Computed values

1. In₃Ga₄As₇ (space group R3, No. 146), neutral As(In) defect, 28 atoms per supercell, pure elements as reference: DFT-LDA (remark: doubtful: it includes the strain energy of another functional's geometry) formation energy 1.7 eV
2. Zn6S2SeTe3 (space group Cm), neutral O interstitial, 36-atom cell, from the pure elements: MACE-MPA-0 (machine-learned potential) formation energy -0.7 eV
3. Ga₂AlPSb₂ (space group I4̄m2, No. 119), neutral V(Al) defect, 30 atoms per supercell, pure elements as reference: r²SCAN formation energy 2.4 eV
4. magnesium carbonate (space group P321, No. 150), neutral Cᵢ defect, 45 atoms per supercell, pure elements as reference: MACE-MPA-0 (machine-learned potential) (remark: doubtful: the cell isn't fully relaxed) formation energy 4.7 eV
5. SrIn6Ga2 (space group P4/mmm), neutral In-on-Sr antisite, 36-atom cell, from the pure elements: r²SCAN formation energy 2.4 eV
6. Ca₄AuAg₂ (space group R3̄m, No. 166), neutral V(Ca) defect (5-fold site), 28 atoms per supercell, pure elements as reference: HSE (remark: doubtful: it includes the strain energy of another functional's geometry) formation energy 1.1 eV
7. Ga₈Se₃S₅ (space group P1, No. 1), neutral V(S) defect (site 2 of 5), 32 atoms per supercell, pure elements as reference: HSE06+D3(BJ) (remark: doubtful: it includes the strain energy of another functional's geometry) formation energy 3.8 eV
8. In₇NP₆ (space group Imm2, No. 44), neutral P(In) defect (site 4 of 4), 28 atoms per supercell, pure elements as reference: r²SCAN formation energy 1.7 eV